HSE06 hybrid DFT gives wurtzite ZnS (space group P63mc) a ΔEf of -0.97 eV/atom. In experiments on ZnS (phase not stated), the formation enthalpy is -206 kJ/mol (298 K). r2SCAN meta-GGA predicts that Re₆Ba₄O₁₉ (space group I23) has a ΔEf of -2.22 eV/atom. r2SCAN+U predicts that maricite-type FeNaPO₄ has a ΔEf of -2.31 eV/atom. r2SCAN+rVV10 predicts that K₃C₄S (space group R-3m) has a ΔEf of -0.47 eV/atom. r2SCAN+U gives α1-Cr₂P₂O₇ (space group C2/c) a ΔEf of -2.33 eV/atom. r2SCAN meta-GGA predicts that Co₄Mn₄SbAs₃ (space group P-43m) has a ΔEf of -0.21 eV/atom. r2SCAN meta-GGA predicts that ordered Ga₀.₅Al₀.₅P (space group P3m1) has a ΔEf of -0.62 eV/atom. r2SCAN meta-GGA gives Al₄FeCr (space group P4/mmm) a ΔEf of -0.19 eV/atom.